gas-phase reaction AlH3 → AlH2 + H
functional: optB88-vdW//PBE0-D3(BJ)
remark: not checked against measurements
298 K enthalpy of reaction: 344.9 kJ mol⁻¹

gas-phase reaction HfI4 + SiH(NH2)3 → HfHI3 + SiI(NH2)3, second reactant: a molecular model of a hydride on nitride; surface modeled: silicon nitride
functional: CCSD(T)//ωB97X-D3(BJ)
remark: not checked against measurements
H(products) − H(reactants) at 298 K: 100.9 kJ mol⁻¹

gas-phase reaction Al(N(CH3)2)3 → Al(N(CH3)2) + CH3N(CH3)N(CH3)CH3
functional: RPBE//PBE0-D3(BJ)
remark: not checked against measurements
298 K enthalpy of reaction: 310.0 kJ mol⁻¹

gas-phase reaction H2O + Si(NH2)(OSiH3)3 → NH3 + Si(OH)(OSiH3)3, second reactant: a molecular model of an amino group on oxide; surface modeled: silicon oxynitride
functional: PBE0-D3(BJ)//ωB97X-D3(BJ)
remark: not checked against measurements
H(products) − H(reactants) at 298 K: -39.9 kJ mol⁻¹

the gas-phase silylation Ni(tmeda)Cl2 + Si2H6 → Ni(tmeda)(SiH3)Cl + SiH3Cl, tmeda: tetramethylethylenediamine
functional: r²SCAN-D4//ωB97X-D3(BJ)
remark: not checked against measurements
H(products) − H(reactants) at 298 K: 24.1 kJ mol⁻¹

the gas-phase reaction Ti(OMe)4 + H2O → Ti(OH)(OMe)3 + MeOH
functional: PBE0-D3(BJ)
remark: not checked against measurements
molar enthalpy of reaction, Δ_rH_m, at 298 K: 11.2 kJ mol⁻¹
entropy of reaction, ΔS_rxn (T = 298 K, P = 1 bar): 25 J/(mol K)

gas-phase reaction Al(C2H5)2Cp → Al(C2H5)2 + Cp
functional: ωB97M(2)//PBE0-D3(BJ)
remark: not checked against measurements
298 K enthalpy of reaction: 347.9 kJ mol⁻¹

RhF₆ + AlH₃ → RhHF₅ + AlH₂F (gas-phase ligand exchange)
functional: ωB97M-V//ωB97X-D3(BJ)
remark: not checked against measurements; a species has a lower, rearranged form
H(products) − H(reactants) at 298 K: -261.0 kJ mol⁻¹
ΔG_rxn (100 °C, 1 bar): -281.3 kJ mol⁻¹
ΔG_rxn (200 °C, 1 bar): -286.4 kJ mol⁻¹
ΔG_rxn (300 °C, 1 bar): -291.3 kJ mol⁻¹
ΔG_rxn (400 °C, 1 bar): -296.3 kJ mol⁻¹